Calculated properties

CaMg4Sn5 (space group P4/mmm) was studied in r²SCAN, where its absorption of a small sphere in water (400 to 700 nm) equals 18 μm²/μm³ and its absorption of a small sphere in water (700 to 1350 nm) equals 0.95 μm²/μm³. La2AlGe (space group P2_1/m) was studied in r²SCAN, where its plasma frequency equals 2.08 eV, its rms Fermi velocity equals 3.58 ×10⁵ m/s, its resistivity times mean free path equals 42.8 ×10⁻¹⁶ Ω m², its lowest plasma frequency equals 0.85 eV, its highest plasma frequency equals 2.98 eV and its resistivity times mean free path along best axis equals 22.2 ×10⁻¹⁶ Ω m².